First-principles data

ThCo2Si2 (I4/mmm), (100) surface, 8.0 Å film / rVV10 / electronic density of states near the Fermi level (within about 0.2 eV) 0.568 states/eV per atom / maximum local spin moment 0.000 μB
tetragonal GaSb (I4̄m2, no. 119) / AM05 / electronic density of states near the Fermi level (within about 0.2 eV) 0.403 states/eV per atom / avg. Fermi velocity vF 11.91 10⁵ m/s
trigonal Si₃C₂Sn(112̄0) (P3m1, no. 156), 5.3 Å film / r²SCAN / electronic density of states near the Fermi level (within about 0.2 eV) 0.354 states/eV per atom
B1 ZrN(1 1 0), 9.8 Å film / PBEsol / electronic density of states near the Fermi level (within about 0.2 eV) 0.363 states/eV per atom